compound; space group; functional; single-axis r.m.s. atomic displacement √⟨u²⟩ of Ge at T = 298 K (r2SCAN meta-GGA) [angstrom]
orthorhombic Co2Tb2GeC; Immm; r2SCAN, harmonic; 0.092